| Formula | Case | Theory | Remark | Vertical emission energy for recombination of a valence band hole with the defect in charge state -2 [eV] | Vertical absorption energy for exciting a valence band electron to the defect at charge -1 [eV] |
|---|---|---|---|---|---|
| m-HfO2 | hafnium–oxygen divacancy, O site type: 3 × Hf at mean 2.08 Å, spin polarization 1 μB at q = -1 and 0 μB at q = -2 | HISS | one charge is never the lowest (negative U); the host also self-traps holes; such values missed their lab check | 0.46 | 3.90 |